DFT results

Compound & Space group & Case & Functional & Theoretical Eg [eV] \\
\hline
2H-CuAlO2 & P6_3/mmc & ε_biax = +2% in the (11-20) plane & HSE06 & 3.24 \\